First-principles data

[r²SCAN+rVV10] TaBrCl4 (P-1): conduction-band effective mass at 10° from the normal to the (001) plane = 2.8 mₑ, effective electron mass at 9° to the a* axis = 10 mₑ, effective electron mass along a direction 12° from [010] = 27 mₑ
[DFT (r2SCAN)] V6CrPt (Amm2): mean net atomic charge of V from Bader analysis = 0.31 e, mean net atomic charge of Cr from Bader analysis = -0.15 e, mean net atomic charge of Pt from Bader analysis = -1.74 e
[DFT (r2SCAN)] ScNi4P2 (P42/mnm): Sc 3d PDOS per atom integrated over occupied states = 2.0, centroid of the occupied Sc 3d PDOS (E_F = 0) = -2.89 eV, Ni 3d PDOS per atom integrated over occupied states = 8.8, centroid of the occupied Ni 3d PDOS (E_F = 0) = -2.34 eV, P 3p PDOS per atom integrated over occupied states = 3.9, centroid of the occupied P 3p PDOS (E_F = 0) = -5.34 eV
[r²SCAN+rVV10] Cs3Rb2NaAs2 (P3m1): mean atoms-in-molecules (AIM) basin volume for Cs = 43.3 Å^3, mean atoms-in-molecules (AIM) basin volume for Rb = 34.1 Å^3, mean atoms-in-molecules (AIM) basin volume for Na = 15.9 Å^3, mean atoms-in-molecules (AIM) basin volume for As = 61.5 Å^3
[r²SCAN+U shifted to the HSE06 gap] iron(III) tantalate (Pbcn): n(0) = 2.24, high-frequency dielectric constant = 5.02, n at 589 nm = 2.33, static electronic birefringence = 0.082, birefringence at 589 nm = 0.085, constringence = 19
[DFT (r2SCAN)] YScSi4CN6 (P63mc): ΔH_f = -1.37 eV/atom
[DFT (r2SCAN)] Y5Ga2Al (I4/mcm): density of states at the Fermi energy = 0.66 per eV per atom
[r²SCAN+rVV10 shifted to the HSE06 gap] Fr2TlInCl6 (Fm-3m): direct absorption onset at α = 10 μm⁻¹ = 4.00 eV, α_dir(589 nm) = 0.00 per μm, ideal PCE at 0.5 μm absorber thickness (direct transitions only) = 0.0 %
[DFT (r2SCAN)] MgRhIn5 (P4/mmm): Rh 4d PDOS per atom integrated over occupied states = 8.5, centroid of the occupied Rh 4d PDOS (E_F = 0) = -2.46 eV, In 5s PDOS per atom integrated over occupied states = 1.2, centroid of the occupied In 5s PDOS (E_F = 0) = -5.63 eV, In 5p PDOS per atom integrated over occupied states = 2.1, centroid of the occupied In 5p PDOS (E_F = 0) = -3.55 eV
[r²SCAN+rVV10] Cs2VS3 (Cmcm): mean atoms-in-molecules (AIM) basin volume for Cs = 36.8 Å^3, mean atoms-in-molecules (AIM) basin volume for V = 9.8 Å^3, mean atoms-in-molecules (AIM) basin volume for S = 31.9 Å^3
[r²SCAN+rVV10] LaCrC (P4/nmm): small-sphere absorption in water over the 400–700 nm range = 17 μm²/μm³, small-sphere absorption in water over the 700–1350 nm range = 6.9 μm²/μm³
[DFT (r2SCAN)] LaAu6Al (P4/mmm): unscreened free-electron (Drude) plasma energy = 5.26 eV, smallest principal Drude plasma energy ħω_p = 3.34 eV, lowest plasmon frequency = 9.40 eV, plasmonic quality factor −ε_1/ε_2 at 633 nm = 0.78, total solar absorptance of an opaque surface = 30 %, T_lum (film thickness 10 nm) = 34 %